When cubic Laves phase Ni₂Zr is calculated with r2SCAN meta-GGA, the average DOS within approximately ±0.2 eV of the Fermi level is 0.923 states/eV per atom.
When monoclinic Pd₂TiZrSi₄ (space group Pm) ((100) plane strained biaxially by -1%) is calculated with DFT (PBEsol), the average DOS within approximately ±0.2 eV of the Fermi level is 0.309 states/eV per atom, the strain energy is 1.836 meV per atom and the mean biaxial stress (tension positive) is -1.750 GPa.
When rocksalt InN ((001) plane strained biaxially by -0.75%) is calculated with DFT (PBE), the average DOS within approximately ±0.2 eV of the Fermi level is 0.021 states/eV per atom, the strain energy is 1.184 meV per atom and the mean biaxial stress (tension positive) is -2.022 GPa.
When rocksalt HfN is calculated with AM05, the average DOS within approximately ±0.2 eV of the Fermi level is 0.295 states/eV per atom.
We ran DFT-LDA on rhombohedral Pb₂Si₃C₂Ge₃ (space group R3m) and found that its average DOS within approximately ±0.2 eV of the Fermi level is 0.208 states/eV per atom.
We ran WC on hexagonal Co₆NbMo (space group P6̄m2) and found that its average DOS within approximately ±0.2 eV of the Fermi level is 0.950 states/eV per atom.
We ran r2SCAN meta-GGA on Nb3Co3Ge2Si (space group P-62m) and found that its average DOS within approximately ±0.2 eV of the Fermi level is 0.639 states/eV per atom, its near-EF spin polarization is 13.64 % and its largest local magnetic moment (spin contribution) is 0.718 μ_B.
We ran SCAN on AlP (space group R-3m) and found that its average DOS within approximately ±0.2 eV of the Fermi level is 0.414 states/eV per atom and its average electron speed at the Fermi level is 14.63 10⁵ m/s.